First-principles data

[transition-state theory on optB88-vdW//r²SCAN+rVV10 (no better than guessing on published processes)] bare Si(100), with buckled dimers (p(2×2)) versus amorphous Si3N4 with 4.3 NH2 and 4.3 NH per nm², initial uptake of SiCl4 with no inhibitor, precursor supplied at 10 Pa (remark: r2SCAN+rVV10 missed its lab check on sticking probabilities; first steps on ideal surfaces, not a film's selectivity; one patch of a glass that a learned potential made; the slab has a lower form; this approach missed its lab check on selectivity; uptake on Si3N4 may be too low; uptake on bare Si may be too low): log10 of the uptake rate on bare Si over that on Si3N4 (400 °C) = -0.2, log10 of the uptake rate on bare Si over that on Si3N4 (500 °C) = -0.2, log10 of the uptake rate on bare Si over that on Si3N4 (600 °C) = -0.8